## Ga2CuLa in R-3m
LAK results
electronic DOS in a window of about ±0.2 eV centered on the Fermi energy: 0.449 states/eV per atom
mean carrier speed at the Fermi energy: 5.653 10⁵ m/s

## RbNaZnS2 in C2/c
r2SCAN meta-GGA results
lowest optical-branch frequency at the BZ center (negative for an imaginary mode): 39.68 1/cm
direction-averaged optical dielectric constant: 3.714
zero-frequency electronic refractive index (directional average): 1.927

## CoCeGe3 in I4mm, uniaxial strain ε = -0.5% along [100]
r2SCAN meta-GGA results
electronic DOS in a window of about ±0.2 eV centered on the Fermi energy: 0.975 states/eV per atom
strain energy Es: 0.236 meV/atom
uniaxial stress (tension positive): -0.803 GPa

## CdMg3Ba2Ge4 in C222
r2SCAN meta-GGA results
volume per atom: 25 Å3/atom

## V3S2Se3Te in Cm
DFT-LDA results
remark: doubtful: it includes the strain energy of another functional's geometry
E_form: -0.8 eV/atom

## TiSnPtSe6 in P3m1
rVV10 results
remark: without LO-TO splitting
ω_max(Γ): 250 1/cm

## TaMoSe4 in P-6m2, at the lattice parameters of MoVSe4
HSE06+D3(BJ) results
lowest optical-branch frequency at the BZ center (negative for an imaginary mode): 33.87 1/cm

## GaAg2BS4 in I-4
PET-OMAD-S (machine-learned potential) results
volume per atom: 18 Å3/atom

## AlPdCaSi2 in I-4m2, ε_biax = +3.6% in the (100) plane
GGA-PBEsol results
remark: without LO-TO splitting
ω_max(Γ): 391 1/cm

## Mg5S2Te3 in I-4m2
r2SCAN+D3(BJ) results
volume per atom: 28 Å3/atom

## Zr4NiCu in I422
LAK results
remark: doubtful: it includes the strain energy of another functional's geometry
E_form: -0.1 eV/atom

## CdPb3S3Se in Pmmm
HSEsol results
remark: doubtful
electron band mass: 0.27 m_e